DFT results

orthorhombic rubidium gold tantalum selenide (Rb₂AuTaSe₄) (Fddd) | r²SCAN+rVV10 | Au quadrupolar coupling magnitude 174 MHz | highest ν_NQR(Au) 87.4 MHz | ηQ(Ta) 0.24
hexagonal Zr-Cr-Fe compound Zr₂CrFe₃ (P6₃/mmc) | r²SCAN+SOC | m_orb(Zr) for M ∥ c -0.009 μ_B | m_orb(Fe) for M ∥ c 0.047 μ_B | mL(Fe) with spins along the a direction 0.042 μ_B
tetragonal uranium manganese silicide (UMn₂Si₂) (I4/mmm) | DFT (r2SCAN) | imaginary part of the dielectric constant due to interband transitions at 0.5 eV 49 | imaginary part of the dielectric constant due to interband transitions at 0.75 eV 44 | imaginary part of the dielectric constant due to interband transitions at 1 eV 34 | imaginary part of the dielectric constant due to interband transitions at 1.25 eV 29 | imaginary part of the dielectric constant due to interband transitions at 1.5 eV 26 | imaginary part of the dielectric constant due to interband transitions at 2 eV 19
kyanite-type Al₂GeO₅ | r²SCAN with HSE06 band edges | n-type doping limit below the CBM 1.66 eV